Relaxed structures from a DFT study of these cases:
- a Si vacancy with N in place of C beside it near the interface of nitrided SiO2 on the polar faces of 4H-SiC
- a Si vacancy near the interface of nitrided SiO2 on the polar faces of 4H-SiC

They can include metastable forms and reference structures, such as a clean host or a free molecule. Learned potentials proposed many of the starting structures, and made any amorphous part.

A periodic cell (C82H3N14O62Si121, charge +2, net moment 1 μB), relaxed in r2SCAN:
282
Lattice="11.0972 0 0 -0.4268 11.089 0 -0.4669 -0.38 26.8402" pbc="T T T"
C 7.972 0.712 0.55
C 2.011 2.07 0.722
C 3.269 7.301 0.703
C 0.193 7.962 0.691
C 10.114 2.95 0.8
C 6.327 6.526 0.76
N 4.986 1.389 0.937
C 1.198 5.07 0.874
N 8.358 8.802 0.9
N 5.386 9.582 0.881
N 10.528 10.985 0.91
N 7.075 3.618 0.978
N 4.172 4.295 0.988
N 9.234 5.838 1.016
N 2.432 10.264 0.958
Si 9.712 1.149 1.308
Si 6.663 1.913 1.348
Si 5.01 7.866 1.277
Si 1.975 8.566 1.337
Si 10.032 9.303 1.296
Si 7.086 10.023 1.254
Si 1.56 0.339 1.364
Si 3.737 2.599 1.365
Si 0.747 3.342 1.424
Si 8.759 4.147 1.423
Si 5.823 4.788 1.435
Si 2.926 5.529 1.43
Si 8.033 7.09 1.403
Si 4.119 10.772 1.367
Si -0.174 6.264 1.464
C 9.664 1.147 3.223
C 4.973 7.788 3.205
C 1.972 8.518 3.247
C 10.11 9.256 3.223
C 7.107 10.043 3.195
C 1.558 0.394 3.266
C 6.687 1.869 3.253
C 3.69 2.603 3.274
C 0.726 3.347 3.301
C 8.81 4.1 3.298
C 5.834 4.839 3.31
C 2.861 5.581 3.306
C -0.136 6.306 3.323
C 7.961 7.071 3.284
C 4.118 10.75 3.268
Si 8.816 10.499 3.842
Si 6.253 0.153 3.881
Si 3.261 0.884 3.905
Si 0.28 1.617 3.885
Si 8.385 2.366 3.882
Si 5.401 3.101 3.901
Si 2.435 3.845 3.91
Si 10.524 4.579 3.907
Si 7.536 5.342 3.912
Si 4.565 6.078 3.9
Si 1.573 6.808 3.91
Si 9.67 7.555 3.899
Si 6.679 8.311 3.854
Si 3.691 9.021 3.868
Si 0.703 9.761 3.886
C 6.246 0.148 5.798
C 3.258 0.89 5.827
C 0.275 1.626 5.794
C 8.385 2.363 5.785
C 5.398 3.104 5.808
C 2.425 3.856 5.804
C 10.52 4.595 5.791
C 7.533 5.337 5.8
C 4.563 6.079 5.796
C 1.571 6.822 5.817
C 9.666 7.557 5.792
C 6.674 8.294 5.773
C 3.692 9.021 5.792
C 0.708 9.77 5.814
C 8.811 10.491 5.758
Si 1.55 0.408 6.441
Si 9.66 1.118 6.379
Si 6.68 1.871 6.407
Si 3.689 2.618 6.425
Si 0.706 3.365 6.37
Si 8.808 4.098 6.384
Si 5.83 4.837 6.41
Si 2.862 5.587 6.404
Si -0.151 6.328 6.391
Si 7.958 7.061 6.402
Si 4.978 7.797 6.412
Si 1.993 8.547 6.437
Si 10.092 9.273 6.407
Si 7.104 10.006 6.398
Si 4.112 10.742 6.423
C 0.677 3.404 8.246
C 9.657 1.107 8.266
C 6.675 1.869 8.309
C 3.682 2.623 8.346
C 8.8 4.099 8.266
C 5.829 4.828 8.312
C 2.869 5.589 8.293
C -0.153 6.343 8.274
C 7.964 7.047 8.306
C 4.979 7.787 8.318
C 10.097 9.271 8.311
C 7.101 9.996 8.305
C 1.531 0.435 8.413
C 1.995 8.565 8.377
C 4.102 10.742 8.358
Si 10.057 2.845 8.817
Si 1.145 5.146 8.849
Si 7.955 0.628 8.918
Si 4.973 1.381 8.935
Si 1.944 2.203 8.949
Si 7.114 3.597 8.917
Si 4.132 4.347 8.939
Si 9.256 5.811 8.909
Si 6.261 6.549 8.935
Si 0.275 8.042 8.943
Si 8.389 8.768 8.931
Si 5.4 9.498 8.947
Si 10.911 -0.109 8.958
Si 3.281 7.301 8.959
Si 2.388 10.304 9.008
C 10.129 2.771 10.666
C 1.183 5.112 10.71
N 10.339 10.896 10.733
C 7.974 0.611 10.824
C 4.984 1.345 10.841
C 7.158 3.574 10.819
C 9.288 5.77 10.814
C 6.278 6.521 10.841
C 8.403 8.74 10.832
C 4.148 4.311 10.863
C 3.291 7.264 10.871
C 0.279 8.026 10.855
C 5.4 9.463 10.859
Si 0.814 3.295 10.954
C 2.34 10.281 11.069
Si 9.726 1.075 11.374
Si 6.739 1.861 11.45
Si 8.907 4.022 11.398
Si 8.003 7.009 11.431
Si 10.103 9.277 11.44
Si 3.865 2.617 11.542
Si 5.907 4.802 11.489
Si 2.85 5.531 11.492
Si -0.11 6.256 11.464
Si 5.001 7.721 11.51
Si 1.974 8.42 11.54
Si 7.131 9.971 11.463
Si 4.211 10.722 11.532
C 2.151 0.08 11.969
C 0.922 3.191 12.696
C 1.752 0.243 13.334
C 9.823 1.086 13.265
C 6.76 1.836 13.316
C 8.983 3.982 13.303
C 8.047 7.003 13.293
C 3.771 2.554 13.392
C 5.97 4.785 13.396
C 2.879 5.444 13.422
C -0.064 6.177 13.411
C 5.02 7.672 13.428
C 2.025 8.391 13.397
C 10.167 9.265 13.353
C 7.171 9.958 13.35
C 4.234 10.658 13.395
Si 0.464 1.751 13.726
Si 2.291 3.674 13.838
Si -0.278 4.283 13.761
Si 8.508 2.296 13.899
Si 7.745 5.273 13.915
Si 9.727 7.516 13.944
Si 8.87 10.493 13.944
Si 6.349 0.112 13.986
Si 3.478 0.836 14.039
Si 5.538 3.091 14.03
Si 6.758 8.207 13.986
Si 3.744 8.914 13.963
Si 4.608 5.91 14.066
Si 1.619 6.649 14.112
Si 0.767 9.601 14.078
C 0.801 3.184 15.042
O 8.502 2.14 15.531
O 8.038 5.37 15.521
H 6.768 8.203 15.466
N 9.562 7.717 15.649
O 3.525 8.907 15.575
O 8.63 10.704 15.57
N 6.383 0.386 15.715
O 3.704 0.932 15.653
O 4.587 5.628 15.694
N 5.447 3.067 15.771
N 0.774 9.375 15.813
N 1.685 6.739 15.875
H 0.728 3.158 16.126
Si 8.016 0.728 16.213
Si 5.135 1.431 16.338
Si 2.176 8.383 16.322
Si 9.059 6.25 16.427
O 10.436 5.378 16.678
Si -0.595 8.727 16.709
Si 5.06 4.468 16.76
Si 0.664 6.201 17.208
O 6.172 5.16 17.709
O 8.287 6.717 17.731
O 0.068 7.635 17.715
O 7.998 0.872 17.782
O 3.952 3.892 17.824
O 2.623 8.378 17.839
O 9.787 9.643 17.825
O 4.962 1.495 17.939
Si 6.932 6.339 18.524
O 1.202 5.619 18.634
O 6.029 7.678 18.656
O 0.325 0.594 18.801
Si 4.025 2.564 18.778
O 2.549 1.946 18.947
Si 10.047 10.429 19.223
Si 7.668 0.375 19.29
O 6.066 10.337 19.29
Si 2.515 8.822 19.383
O 2.124 10.389 19.375
Si 1.755 0.7 19.568
Si 5.594 8.828 19.723
O 9.039 -0.28 19.79
O 7.477 5.808 19.934
O 4.005 8.742 19.981
O 7.453 1.723 20.143
O 10.176 6.203 20.123
Si 0.718 6.347 20.057
O 1.473 7.805 20.102
O 4.638 2.809 20.233
O -0.342 9.771 20.558
Si 8.837 5.513 20.769
O 8.953 3.886 20.872
O 6.292 8.446 21.118
O 1.435 0.836 21.16
Si 7.944 2.705 21.355
O 1.218 5.626 21.416
Si 5.143 2.619 21.761
Si 0.225 10.649 21.832
O 6.568 3.38 21.904
O 5.442 1.071 22.151
O 8.586 6.136 22.227
O 7.595 10.443 22.163
O 8.674 1.839 22.515
Si 6.62 9.206 22.492
O 10.535 0.027 22.762
O 4.002 3.127 22.769
O 1.273 9.889 22.806
Si 8.985 0.326 23.009
Si 1.308 5.773 23.021
O 5.3 9.792 23.213
Si 5.28 0.22 23.52
Si 7.733 6.616 23.494
O 2.36 6.92 23.455
O 7.347 8.17 23.45
O 1.841 4.368 23.583
O 6.397 5.716 23.669
O -0.089 6.128 23.743
O 3.721 0.218 23.868
Si 3.2 3.659 24.059
Si 2.039 10.354 24.166
O 8.642 0.013 24.58
O 4.591 7.322 24.731
O 6.143 0.84 24.767
O 4.211 4.679 24.805
Si 5.303 5.866 24.838
O 8.635 6.542 24.814
Si 2.993 7.527 24.803
O 2.571 9.061 24.954
O 1.504 0.132 25.129
O 2.662 2.527 25.087
Si 10.124 6.057 25.095
O -0.057 2.165 25.212
O 8.259 2.37 25.351
Si 7.6 0.862 25.503
O 9.975 4.477 25.472
Si 1.421 1.655 25.677
Si 9.725 2.916 25.814
O 2.509 6.705 26.132
O -0.296 7.154 26.127
O 6.141 5.865 26.219
H 0.778 4.695 26.623

A periodic cell (C82H3N14O62Si121, charge +3), relaxed in r2SCAN:
282
Lattice="11.0972 0 0 -0.4268 11.089 0 -0.4669 -0.38 26.8402" pbc="T T T"
C 7.973 0.711 0.549
C 2.012 2.068 0.721
C 3.27 7.299 0.699
C 0.194 7.961 0.688
C 10.115 2.949 0.798
C 6.33 6.524 0.757
N 4.988 1.388 0.936
C 1.2 5.069 0.872
N 8.36 8.801 0.898
N 5.388 9.582 0.879
N 10.53 10.984 0.909
N 7.077 3.617 0.979
N 4.174 4.294 0.988
N 9.236 5.836 1.016
N 2.433 10.263 0.957
Si 7.088 10.023 1.246
Si 9.713 1.148 1.302
Si 6.666 1.911 1.343
Si 5.012 7.865 1.268
Si 1.977 8.564 1.33
Si 10.033 9.302 1.288
Si 1.561 0.338 1.356
Si 3.738 2.598 1.357
Si 0.748 3.34 1.419
Si 8.762 4.145 1.418
Si 5.825 4.787 1.43
Si 2.928 5.527 1.424
Si 8.034 7.088 1.397
Si 4.121 10.771 1.359
Si -0.173 6.262 1.459
C 9.666 1.146 3.222
C 4.975 7.787 3.201
C 1.974 8.516 3.245
C 10.111 9.255 3.221
C 7.109 10.042 3.193
C 1.56 0.393 3.264
C 6.689 1.868 3.252
C 3.692 2.602 3.272
C 0.728 3.346 3.301
C 8.812 4.099 3.298
C 5.837 4.838 3.308
C 2.864 5.579 3.304
C -0.135 6.303 3.322
C 7.963 7.07 3.282
C 4.12 10.748 3.265
Si 6.681 8.31 3.847
Si 8.817 10.498 3.835
Si 6.255 0.151 3.873
Si 3.264 0.883 3.895
Si 0.281 1.617 3.877
Si 8.387 2.364 3.877
Si 5.404 3.1 3.894
Si 2.437 3.844 3.903
Si 10.526 4.576 3.903
Si 7.539 5.34 3.906
Si 4.568 6.077 3.893
Si 1.574 6.805 3.901
Si 9.672 7.553 3.893
Si 3.693 9.019 3.857
Si 0.704 9.759 3.876
C 6.248 0.147 5.798
C 3.26 0.889 5.824
C 0.276 1.625 5.794
C 8.387 2.361 5.785
C 5.401 3.103 5.806
C 2.428 3.855 5.804
C 10.524 4.591 5.794
C 7.537 5.335 5.798
C 4.565 6.079 5.794
C 1.571 6.818 5.813
C 9.668 7.555 5.791
C 6.676 8.293 5.771
C 3.693 9.019 5.789
C 0.708 9.768 5.81
C 8.812 10.49 5.757
Si 1.551 0.407 6.419
Si 9.66 1.117 6.374
Si 6.682 1.87 6.401
Si 3.693 2.619 6.414
Si 0.711 3.362 6.366
Si 8.81 4.096 6.379
Si 5.834 4.837 6.402
Si 2.865 5.586 6.396
Si -0.15 6.326 6.385
Si 7.96 7.059 6.396
Si 4.981 7.795 6.403
Si 1.993 8.542 6.417
Si 10.091 9.271 6.399
Si 7.106 10.004 6.391
Si 4.114 10.74 6.408
C 9.658 1.106 8.267
C 6.676 1.869 8.308
C 3.688 2.626 8.345
C 0.684 3.399 8.258
C 8.803 4.097 8.266
C 5.834 4.83 8.309
C 2.87 5.59 8.293
C -0.151 6.339 8.274
C 7.966 7.047 8.306
C 4.981 7.788 8.317
C 10.097 9.27 8.31
C 7.102 9.996 8.305
C 1.53 0.433 8.413
C 1.991 8.556 8.369
C 4.101 10.741 8.362
Si 10.058 2.842 8.816
Si 1.148 5.145 8.847
Si 7.955 0.628 8.914
Si 4.977 1.385 8.928
Si 1.958 2.196 8.933
Si 7.116 3.597 8.912
Si 4.139 4.354 8.929
Si 9.256 5.809 8.905
Si 6.264 6.55 8.93
Si 3.285 7.301 8.947
Si 0.27 8.038 8.932
Si 8.388 8.766 8.926
Si 5.404 9.495 8.942
Si 2.381 10.291 8.941
Si 10.907 -0.111 8.954
C 10.13 2.771 10.668
C 1.187 5.113 10.713
N 10.34 10.894 10.735
C 7.973 0.613 10.824
C 4.982 1.354 10.84
C 7.159 3.579 10.818
C 9.288 5.772 10.816
C 6.28 6.529 10.839
C 8.402 8.741 10.832
C 4.16 4.336 10.857
C 3.292 7.28 10.869
C 0.276 8.027 10.852
C 5.402 9.467 10.858
Si 0.807 3.301 10.963
C 2.336 10.331 11.075
Si 9.722 1.075 11.37
Si 6.744 1.869 11.449
Si 8.906 4.024 11.4
Si 8.003 7.011 11.432
Si 10.095 9.278 11.436
Si 3.878 2.652 11.526
Si 5.915 4.813 11.489
Si 2.849 5.535 11.496
Si -0.114 6.249 11.466
Si 5.007 7.727 11.513
Si 7.135 9.974 11.464
Si 4.245 10.736 11.54
Si 1.954 8.378 11.55
C 2.103 -0.097 12.034
C 0.909 3.196 12.704
C 1.756 0.27 13.301
C 9.811 1.083 13.265
C 6.755 1.838 13.316
C 8.977 3.983 13.307
C 8.044 7.005 13.294
C 3.762 2.557 13.377
C 5.969 4.789 13.396
C 2.876 5.443 13.424
C -0.066 6.179 13.416
C 5.018 7.672 13.429
C 2.022 8.388 13.396
C 10.161 9.266 13.355
C 7.168 9.959 13.352
C 4.236 10.656 13.394
Si 0.421 1.772 13.732
Si 2.284 3.673 13.842
Si -0.291 4.288 13.773
Si 8.498 2.301 13.906
Si 7.741 5.276 13.921
Si 6.355 0.117 13.995
Si 3.507 0.845 14.038
Si 5.539 3.099 14.034
Si 9.717 7.512 13.954
Si 6.756 8.208 13.993
Si 3.748 8.912 13.969
Si 8.861 10.494 13.953
Si 4.608 5.91 14.072
Si 1.616 6.638 14.126
Si 0.744 9.549 14.095
C 0.797 3.176 15.053
O 8.499 2.14 15.534
O 8.038 5.373 15.523
H 6.763 8.205 15.471
O 3.704 0.938 15.647
O 3.518 8.912 15.574
O 8.627 10.706 15.575
N 6.381 0.391 15.717
O 4.582 5.63 15.696
N 9.556 7.721 15.653
N 5.441 3.072 15.769
N 0.773 9.373 15.814
N 1.685 6.74 15.879
H 0.725 3.143 16.137
Si 8.014 0.73 16.227
Si 5.137 1.439 16.347
Si 2.181 8.379 16.339
Si 9.053 6.252 16.438
O 10.436 5.384 16.674
Si -0.608 8.731 16.722
Si 5.057 4.474 16.77
Si 0.661 6.201 17.22
O 6.174 5.168 17.707
O 8.281 6.727 17.734
O 0.073 7.642 17.713
O 7.99 0.875 17.79
O 3.949 3.894 17.825
O 2.632 8.374 17.848
O 9.784 9.653 17.828
O 4.959 1.501 17.942
Si 6.927 6.345 18.536
O 1.201 5.62 18.638
O 6.021 7.681 18.662
O 0.322 0.6 18.803
Si 4.021 2.568 18.788
O 2.546 1.947 18.943
Si 10.045 10.437 19.235
Si 7.662 0.378 19.305
O 6.062 10.34 19.294
Si 2.515 8.825 19.396
O 2.118 10.389 19.363
Si 1.754 0.702 19.572
Si 5.592 8.831 19.734
O 9.036 -0.278 19.793
O 7.479 5.807 19.936
O 4.003 8.747 19.993
O 7.451 1.73 20.148
O 10.177 6.201 20.122
Si 0.717 6.345 20.069
O 1.469 7.805 20.102
O 4.638 2.815 20.238
O -0.34 9.774 20.561
Si 8.838 5.513 20.776
O 8.953 3.888 20.878
O 6.296 8.446 21.123
O 1.442 0.833 21.163
Si 7.943 2.709 21.363
O 1.222 5.622 21.421
Si 5.143 2.623 21.768
Si 0.228 10.65 21.839
O 6.566 3.385 21.909
O 5.443 1.073 22.152
O 8.588 6.145 22.229
O 7.597 10.445 22.165
O 8.673 1.841 22.52
Si 6.622 9.208 22.499
O 10.537 0.034 22.763
O 3.998 3.129 22.772
O 1.274 9.885 22.809
Si 8.987 0.328 23.012
Si 1.311 5.772 23.027
O 5.3 9.794 23.214
Si 5.278 0.221 23.52
Si 7.734 6.619 23.497
O 2.366 6.918 23.455
O 7.349 8.174 23.458
O 1.839 4.367 23.593
O 6.397 5.718 23.667
O -0.087 6.132 23.742
O 3.72 0.219 23.868
Si 3.2 3.66 24.064
Si 2.041 10.351 24.168
O 8.644 0.013 24.582
O 4.595 7.322 24.745
O 6.142 0.841 24.769
O 4.213 4.678 24.81
Si 5.305 5.864 24.838
O 8.634 6.539 24.818
Si 2.996 7.526 24.804
O 2.574 9.059 24.958
O 1.505 0.129 25.133
O 2.665 2.526 25.093
Si 10.125 6.057 25.093
O -0.057 2.163 25.211
O 8.258 2.372 25.353
Si 7.6 0.864 25.499
O 9.979 4.477 25.474
Si 1.421 1.654 25.673
Si 9.727 2.916 25.809
O 2.505 6.702 26.131
O -0.295 7.152 26.128
O 6.148 5.857 26.219
H 0.779 4.692 26.622

A periodic cell (C82H3N14O62Si121, charge +3), relaxed in r2SCAN:
282
Lattice="11.0972 0 0 -0.4268 11.089 0 -0.4669 -0.38 26.8402" pbc="T T T"
C 7.977 0.704 0.542
C 2.016 2.061 0.716
C 3.277 7.29 0.689
C 0.2 7.951 0.681
C 10.121 2.942 0.794
C 6.336 6.516 0.752
N 4.996 1.38 0.926
C 1.208 5.06 0.865
N 8.364 8.788 0.887
N 5.396 9.57 0.867
N 2.44 10.252 0.945
N 10.533 10.973 0.898
N 7.086 3.609 0.976
N 4.184 4.285 0.979
N 9.242 5.826 1.013
Si 7.094 10.012 1.236
Si 1.566 0.327 1.344
Si 9.718 1.139 1.292
Si 6.673 1.903 1.337
Si 3.746 2.59 1.347
Si 5.02 7.854 1.261
Si 1.985 8.552 1.317
Si 10.036 9.29 1.278
Si 4.129 10.761 1.345
Si 0.755 3.333 1.413
Si 8.769 4.137 1.418
Si 5.833 4.779 1.425
Si 2.937 5.518 1.415
Si 8.04 7.078 1.393
Si -0.166 6.251 1.454
C 1.566 0.379 3.249
C 9.671 1.135 3.21
C 6.699 1.859 3.243
C 4.985 7.774 3.195
C 1.983 8.499 3.228
C 10.113 9.239 3.207
C 7.118 10.029 3.183
C 4.132 10.736 3.248
C 3.703 2.593 3.261
C 0.736 3.337 3.293
C 8.822 4.09 3.299
C 5.846 4.829 3.305
C 2.874 5.566 3.296
C -0.128 6.289 3.318
C 7.97 7.058 3.28
Si 6.689 8.299 3.844
Si 3.702 9.007 3.842
Si 0.709 9.737 3.849
Si 8.825 10.487 3.826
Si 6.268 0.142 3.859
Si 3.275 0.871 3.871
Si 0.285 1.607 3.86
Si 8.396 2.355 3.872
Si 5.416 3.091 3.884
Si 2.444 3.832 3.896
Si 10.537 4.562 3.906
Si 7.547 5.33 3.909
Si 4.575 6.066 3.891
Si 1.582 6.788 3.891
Si 9.679 7.538 3.889
C 6.268 0.141 5.78
C 3.273 0.875 5.789
C 0.282 1.612 5.769
C 8.4 2.353 5.782
C 5.421 3.095 5.794
C 2.438 3.838 5.801
C 10.539 4.571 5.806
C 7.547 5.323 5.805
C 4.572 6.066 5.797
C 1.579 6.793 5.801
C 9.677 7.534 5.791
C 6.685 8.283 5.771
C 3.703 9.008 5.771
C 0.71 9.733 5.764
C 8.823 10.48 5.75
Si 1.552 0.369 6.345
Si 9.671 1.109 6.367
Si 6.699 1.862 6.398
Si 3.718 2.604 6.381
Si 0.725 3.337 6.371
Si 8.822 4.084 6.39
Si 5.843 4.827 6.408
Si 2.871 5.57 6.401
Si -0.137 6.306 6.393
Si 7.967 7.049 6.401
Si 4.987 7.787 6.401
Si 1.998 8.518 6.382
Si 10.099 9.254 6.383
Si 7.117 9.998 6.388
Si 4.136 10.734 6.375
C 1.536 0.363 8.265
C 9.672 1.104 8.266
C 6.699 1.867 8.309
C 3.72 2.606 8.306
C 0.726 3.339 8.299
C 8.824 4.088 8.282
C 5.837 4.821 8.318
C 2.871 5.573 8.305
C -0.136 6.31 8.29
C 7.969 7.04 8.314
C 4.982 7.784 8.316
C 1.994 8.522 8.322
C 10.099 9.252 8.297
C 7.112 9.997 8.306
C 4.134 10.742 8.311
Si 2.012 2.077 8.76
Si 10.079 2.829 8.844
Si 2.417 10.257 8.816
Si 10.916 -0.126 8.916
Si 7.972 0.629 8.926
Si 5.005 1.379 8.929
Si 7.128 3.598 8.928
Si 4.137 4.338 8.942
Si 1.161 5.102 8.879
Si 9.261 5.806 8.92
Si 6.261 6.548 8.939
Si 3.283 7.294 8.947
Si 0.275 8.028 8.922
Si 8.39 8.765 8.929
Si 5.41 9.498 8.936
C 10.11 2.786 10.708
N 10.355 10.918 10.713
C 7.991 0.634 10.844
C 2.102 1.871 10.765
C 7.155 3.605 10.836
C 1.173 5.069 10.757
C 9.28 5.797 10.835
C 6.257 6.549 10.85
C 0.27 8.056 10.846
C 8.393 8.769 10.841
C 5.032 1.391 10.851
C 4.131 4.331 10.873
C 3.25 7.33 10.874
C 5.385 9.5 10.859
C 2.355 10.42 10.869
C 2.217 0.558 10.972
Si 0.711 3.302 11.152
Si 9.735 1.086 11.403
Si 8.884 4.056 11.435
Si 7.984 7.04 11.442
Si 10.093 9.313 11.431
Si 6.744 1.888 11.458
Si 3.804 2.612 11.53
Si 5.88 4.825 11.495
Si 2.837 5.564 11.503
Si -0.12 6.277 11.482
Si 4.978 7.761 11.511
Si 1.936 8.531 11.505
Si 7.115 10.004 11.467
Si 4.214 10.789 11.509
C 0.825 3.25 12.874
C 9.809 1.129 13.317
C 6.723 1.883 13.329
C 8.016 7.06 13.306
C 3.699 2.6 13.418
C 8.942 4.036 13.354
C 5.924 4.829 13.408
C 2.844 5.522 13.435
C -0.099 6.249 13.433
C 4.978 7.73 13.433
C 1.983 8.528 13.375
C 10.143 9.352 13.365
C 7.109 10.012 13.358
C 4.103 10.732 13.386
Si 8.46 2.346 13.938
Si 2.254 3.762 13.915
Si -0.343 4.375 13.887
Si 7.691 5.326 13.938
Si 6.274 0.179 13.995
Si 0.397 1.857 13.988
Si 5.48 3.131 14.049
Si 9.69 7.575 13.968
Si 6.714 8.26 13.998
Si 3.705 8.984 13.967
Si 8.808 10.548 13.972
Si 3.324 0.909 14.135
Si 4.577 5.966 14.084
Si 1.578 6.719 14.124
Si 0.707 9.63 14.172
C 0.763 3.358 15.209
O 7.982 5.438 15.542
H 6.726 8.251 15.476
O 8.463 2.166 15.565
O 3.484 8.95 15.576
O 8.579 10.728 15.596
N 6.332 0.425 15.722
O 3.673 0.986 15.724
O 4.548 5.672 15.708
N 9.522 7.781 15.668
N 5.42 3.115 15.787
N 1.646 6.791 15.88
N 0.747 9.396 15.868
Si 7.964 0.752 16.24
H 0.721 3.351 16.296
Si 5.114 1.488 16.375
Si 2.169 8.408 16.365
Si 9.001 6.317 16.451
O 10.38 5.445 16.687
Si 5.031 4.514 16.78
Si 10.452 8.767 16.759
Si 0.621 6.242 17.223
O 6.149 5.206 17.716
O 8.237 6.798 17.749
O 0.039 7.676 17.743
O 7.94 0.884 17.804
O 3.927 3.933 17.843
O 2.633 8.374 17.87
O 9.746 9.697 17.854
O 4.97 1.552 17.974
O 1.176 5.644 18.628
Si 6.894 6.38 18.554
O 5.974 7.703 18.694
O 0.306 0.64 18.82
Si 4.013 2.609 18.807
O 2.544 1.97 18.957
Si 7.631 0.406 19.326
O 2.088 10.403 19.349
O 6.041 10.359 19.337
Si 10.023 10.483 19.255
Si 2.494 8.843 19.413
Si 1.745 0.727 19.577
O 9.019 -0.22 19.817
Si 5.562 8.853 19.772
O 7.464 5.822 19.939
O 3.973 8.783 20.034
O 10.162 6.214 20.124
Si 0.701 6.358 20.069
O 1.447 7.821 20.113
O 7.419 1.764 20.159
O 4.624 2.86 20.258
O -0.359 9.803 20.569
Si 8.822 5.532 20.781
O 8.938 3.908 20.895
O 1.444 0.848 21.172
O 6.275 8.45 21.151
Si 7.928 2.729 21.378
O 1.215 5.625 21.413
Si 5.134 2.641 21.781
Si 0.224 10.669 21.846
O 6.556 3.403 21.937
O 5.434 1.088 22.154
O 8.577 6.178 22.227
O 7.598 10.443 22.172
O 8.662 1.848 22.522
Si 6.617 9.217 22.521
O 10.537 0.054 22.773
O 3.986 3.133 22.784
O 1.27 9.893 22.806
Si 8.983 0.336 23.014
Si 1.305 5.777 23.02
O 5.297 9.811 23.232
O 2.362 6.921 23.447
Si 5.272 0.239 23.526
Si 7.727 6.63 23.506
O 7.339 8.185 23.487
O 1.829 4.374 23.596
O 6.393 5.723 23.664
O -0.096 6.137 23.73
O 3.713 0.23 23.872
Si 3.189 3.668 24.071
Si 2.039 10.354 24.166
O 8.637 0.018 24.582
O 4.594 7.325 24.738
O 6.136 0.862 24.772
O 4.205 4.686 24.814
Si 5.302 5.867 24.836
O 8.631 6.533 24.822
Si 2.995 7.527 24.796
O 2.575 9.06 24.95
O 1.502 0.126 25.133
O 2.657 2.532 25.097
Si 10.125 6.054 25.086
O -0.06 2.158 25.206
O 8.257 2.377 25.352
Si 7.596 0.871 25.498
O 9.986 4.474 25.467
Si 1.418 1.651 25.671
Si 9.728 2.915 25.806
O 2.508 6.699 26.121
O -0.289 7.145 26.12
O 6.15 5.855 26.213
H 0.785 4.687 26.614
